DFT results

We ran PBEsol on a neutral N-on-C antisite defect (NC) in Hf2CN (R-3m) (28-atom cell, μ_i = μ_i(pure element)) and found that its ΔE_f is -1.88 eV.

We ran revPBE on a neutral W vacancy (VW) in a sheet of WS2 (36-atom supercell, W-rich conditions) (remark: doubtful: it includes the strain energy of another functional's geometry) and found that its ΔE_f is 6.42 eV.

When a neutral Zn vacancy (VZn) (site 4 of 5) in MgZn5O6 (Cm) (24-atom cell, μ_i = μ_i(pure element)) is calculated with SevenNet-0 (machine-learned potential), the ΔE_f is 5.47 eV.

When a neutral Ga vacancy (VGa) (site 2 of 2) in defect chalcopyrite ZnGa2Te4 (I-4) (35-atom cell, μ_i = μ_i(pure element)) is calculated with r²SCAN (remark: doubtful: it includes the strain energy of another functional's geometry), the ΔE_f is 2.27 eV.

We ran LAK on a neutral S vacancy in MgCdS2 (R-3m) (28-atom cell, from the pure elements) (remark: doubtful: it includes the strain energy of another functional's geometry) and found that its ΔE_f is 2.91 eV.

We ran PBE on a neutral C vacancy (next to 3 Hf and 3 Zr) in Hf3ZrC4 (R-3m) (32-atom cell, from the pure elements) and found that its ΔE_f is 1.39 eV.

When a neutral interstitial Li atom (Li_i) in orthorhombic SrCuO2 (32-atom cell, μ_i = μ_i(pure element)) is calculated with PBEsol, the ΔE_f is -0.92 eV.

When a neutral O vacancy (VO) (next to 1 Ge and 2 Si) in ordered Ge0.5Si0.5O2 (P2_1/c) (36-atom cell, μ_i = μ_i(pure element)) is calculated with MACE-MPA-0 (machine-learned potential), the ΔE_f is 5.28 eV.

We ran MACE-MPA-0 (machine-learned potential) on a neutral O vacancy (next to 2 Al, 1 Ga and 1 Mg) in Mg2GaAl3O8 (C2/m) (28-atom cell, from the pure elements) and found that its ΔE_f is 6.50 eV.

We ran PET-OMat-S+D3(BJ) (machine-learned potential) on a neutral Hg vacancy (VHg) in LiHgP (R3m) (referenced to the elemental phases, 24 atoms per supercell, biaxial ε_∥ = +3% in (111)) and found that its ΔE_f is 1.70 eV.

When a neutral P-on-Ga antisite (site 2 of 4) in Al2Ga4P3As3 (P1) (36-atom cell, from the pure elements) is calculated with PET-MAD-S 1.6+D3(BJ) (machine-learned potential), the ΔE_f is 2.62 eV.

When a neutral Mo interstitial in Mo2S3Te (P3m1) (24-atom cell, from the pure elements) is calculated with r²SCAN+rVV10 (remark: doubtful: the cells may differ in a second way, such as a distortion that only some of them made, so their differences needn't come from the stated change), the ΔE_f is 2.98 eV.

We ran LDA on a neutral interstitial Li atom (Li_i) in B4AlNSb4 (Cm) (30-atom cell, μ_i = μ_i(pure element)) (remark: doubtful: it includes the strain energy of another functional's geometry) and found that its ΔE_f is -0.04 eV.

When a neutral P vacancy (VP) in KNiPS4 (P4_2/mnm) (28-atom cell, μ_i = μ_i(pure element)) is calculated with r²SCAN, the ΔE_f is 3.60 eV.

We ran r²SCAN+D3(BJ) on a neutral Se vacancy (site 2 of 3) in Mo4S3Se3Te2 (Pm) (24-atom cell, from the pure elements) and found that its ΔE_f is 3.21 eV.

We ran LDA on a neutral Ge vacancy (VGe) (site 1 of 4) in Ge2SiN4 (Pm) (42-atom cell, μ_i = μ_i(pure element)) (remark: doubtful: it includes the strain energy of another functional's geometry) and found that its ΔE_f is 9.96 eV.

When a neutral La vacancy in La2Al2I (P63/mmc) (30-atom cell, from the pure elements) is calculated with PBE (remark: doubtful: it includes the strain energy of another functional's geometry), the ΔE_f is 2.60 eV.

When a neutral Al vacancy (VAl) (site 1 of 4) in ordered AlSe0.5S0.5 (R3m) (32-atom cell, μ_i = μ_i(pure element)) is calculated with PBE+D3(BJ), the ΔE_f is 2.52 eV.

We ran PBE+rVV10L on a neutral interstitial B atom (B_i) in Be (P6_3/mmc) (72-atom cell, μ_i = μ_i(pure element)) (remark: doubtful: it includes the strain energy of another functional's geometry) and found that its ΔE_f is 3.66 eV.

When a neutral Mg vacancy in MgTa2O6 (Pmn21) (36-atom cell, from the pure elements) is calculated with PBE (remark: doubtful: it includes the strain energy of another functional's geometry), the ΔE_f is 7.61 eV.

We ran PBEsol on a neutral As-on-Ga antisite in Ga4As3P (P-43m) (32-atom cell, from the pure elements) and found that its ΔE_f is 2.15 eV.

When a neutral S vacancy (VS) (next to 2 Mo and 1 W) in a sheet of W2MoS6 (27-atom cell, μ_i = μ_i(pure element)) is calculated with PBE (remark: doubtful: it includes the strain energy of another functional's geometry), the ΔE_f is 2.60 eV.

When a neutral Hf-on-Cu antisite defect (HfCu) in MoSi2-type Hf2Cu (27-atom supercell at -0.8% equibiaxial strain parallel to (001), Cu-rich growth conditions) is calculated with PET-OMAD-S (machine-learned potential), the ΔE_f is 2.05 eV.

When a neutral O vacancy (VO) in 2H delafossite CuGaO2 (32-atom cell, μ_i = μ_i(pure element)) is calculated with PBEsol, the ΔE_f is 4.63 eV.